* Ru2NiCu in #123: DFT (r2SCAN) energy of formation 0.3 eV/atom
* Hf4MnRh3 in P4/mmm: BEEF-vdW density of states within about 0.4 eV of the Fermi level 0.700 states/eV per atom
* Pd2PtCu2 in Pm: DFT-LDA density of states within about 0.4 eV of the Fermi level 0.869 states/eV per atom
* TiW2Al5 in P4/mmm, neutral Al-on-W antisite (next to 12 Al), 32-atom cell, from the pure elements: MACE-MPA-0 (machine-learned potential) defect formation energy 0.8 eV